First-principles data

We ran MACE-MPA-0 (machine-learned potential) on tetragonal AgCd2GaO4 [I-42m, #121] and found that its elastic constant C44 is 29.11 GPa, its Poisson's ratio (Hill average) is 0.392, its longitudinal speed of sound in a polycrystal is 4.271 km/s, its transverse speed of sound in a polycrystal is 1.798 km/s and its elastic Debye temperature is 242.4 K.

When tetragonal YNb2Al4 [I4/mmm, #139] is calculated with MACE-MPA-0 (machine-learned potential), the elastic constant C44 is 59.73 GPa, the Poisson's ratio (Hill average) is 0.256, the longitudinal speed of sound in a polycrystal is 6.407 km/s, the transverse speed of sound in a polycrystal is 3.667 km/s and the elastic Debye temperature is 457.7 K.